First-principles data

formula & symmetry & case & theory & remark & result & lab value \\
\hline
wurtzite zinc telluride & P6_3mc, No. 186 & pressure: 3 GPa & LDA & - & hole conductivity effective mass (directional harmonic mean) 0.243 m_0 & ZnTe (zincblende, F-43m) at ambient pressure: hole mass 0.68 m_e (300 K) \\
CuAu-ordered Ga0.5Al0.5N & - & - & PBEsol & - & hole conductivity effective mass (directional harmonic mean) 0.521 m_0; Hill-averaged shear modulus G_H 112.1 GPa; Young's modulus E in the Hill approximation 282.2 GPa; c11 383.5 GPa; c12 51.52 GPa & - \\
rhombohedral Li1 N2 Na1 O6 & R-3, No. 148 & - & PBEsol & doubtful & hole conductivity effective mass (directional harmonic mean) 7.883 m_0 & - \\
fluorite calcium fluoride & - & -3% (001) biaxial strain, out-of-plane dimension fixed & PBE+D3(BJ) & - & hole conductivity effective mass (directional harmonic mean) 1.850 m_0; E_strain 18.37 meV/atom; mean in-plane stress σ_∥ (positive = tensile) -7.010 GPa & - \\
rutile tin dioxide & - & (001) in-plane biaxial strain of -0.75% & LDA (VWN) & - & hole conductivity effective mass (directional harmonic mean) 1.368 m_0 & - \\
tetragonal B1 Ga1 P2 & P-4m2, No. 115 & - & PBEsol & doubtful: the gap is so narrow that the bands may be inverted & hole conductivity effective mass (directional harmonic mean) 0.237 m_0 & - \\
T2-MgAl2C2 & P-3m1, No. 164 & uniaxial [11-20] strain of -1% & mBJ & doubtful & hole conductivity effective mass (directional harmonic mean) 0.658 m_0 & - \\
zinc-blende gallium antimonide & - & pressure: 4 GPa & MS2 & - & hole conductivity effective mass (directional harmonic mean) 0.101 m_0 & GaSb (cubic, F-43m) at ambient pressure: hole mass 0.4 m_e \\